Calculated properties

Q: What does ωB97X-D3(BJ) give for the reactant-side complex (gas-phase oxidative addition, MoCl4 + H2O → MoH(OH)Cl4) (triplet state)?
A: The length of the O–H bond that is cleaved in the reaction is 0.97 Å, the Mayer bond order of the reaction's scissile O–H bond is 0.95, the d(Mo–O) for the bond formed by the reaction is 2.29 Å, the Mayer bond order of the Mo–O bond formed in the reaction is 0.32, the d(Mo–H) for the bond formed by the reaction is 2.78 Å and the Mayer bond order of the Mo–H bond formed in the reaction is 0.00.

Q: What does RPBE give for Ag on W's site next to a vacancy of W in W (Im-3m) (in the lowest form on its migration path) (remark: the same calculation in PBEsol missed its lab check)?
A: The lowest eigenvalue of the elastic dipole tensor (positive for lattice expansion) is -11.5 eV, the intermediate principal elastic dipole component (sign convention: positive = expansive) is -6.7 eV and the P1 (elastic dipole principal values ordered P1 ≥ P2 ≥ P3, positive for dilatation of the crystal) is -6.7 eV.

Q: What does HISS give for the N_O defect in melt-quenched amorphous InGaZnO4 (quench rate: 270 K/ps) (O site with Zn–O = 1.93 Å and In–O = 2.06, 2.13 Å before defect formation) (remark: a learned potential made the glass; not checked against measurements, and a related check on crystals missed; one site in one model; includes a lasting rearrangement of the glass)?
A: The E_CBM - E(+1/−1) is 0.76 eV and the E(+1/−1) - E_VBM is 2.61 eV.

Task: estimate the r2SCAN on r2SCAN+rVV10 geometries result for a substrate-free ZrO2 film 5 cation layers thick, cut parallel to the (111) plane of the monoclinic P21/c crystal (nothing adsorbed on either face) (remark: not checked against measurements).
Answer: E_surf (mean of both faces) 1.34 J/m2, ΔE vs. bulk monoclinic (P21/c) 413.4 meV per cation and absolute electrostatic potential energy difference between the vacuum regions on either side of the slab 0.00 eV